Simulation summary

Formula  System  Functional  Remark  Isotropic ¹⁷O hyperfine coupling [MHz]  Principal ¹⁷O hyperfine value (smallest in size) [MHz]  Principal ¹⁷O hyperfine value (middle in size) [MHz]  Principal ¹⁷O hyperfine value (largest in size) [MHz]
low-density non-crystalline InGaZnO4 (mass density 5.24 g/cm³)  O atom (neighbours Ga at 1.86 Å (which has 3 O), Ga at 1.88 Å (4 O), In at 2.24 Å (6 O); 3.08 Å from the defect) at an O vacancy (charge +1; the missing O was bonded to 1 Ga and 2 Zn; nearest metals Ga at 1.9 Å, Zn at 2.3 Å, Zn at 2.3 Å, Zn at 3.1 Å and In at 3.7 Å)  r2SCAN  not checked against measurements; a learned potential made the glass; this form is never the stable one in HSE06  -86.0  -76.0  -77.0  -103